First-principles data

[r2SCAN+rVV10] rutile TiO2 with 1 Ti replaced by Mg and 1 oxygen vacancy in a supercell of 8 formula units, most stable candidate in the search, (110) layer of P1 symmetry locked in plane to the RuO2 lattice (remark: not checked against measurements; for one orientation of the dopants; the film keeps a shear from its dopants' order): imposed in-plane lattice strain via the basal cell edge (+ = tensile) = -2.88 %, in-plane strain ε∥ applied via c (> 0 for tension) = 4.16 %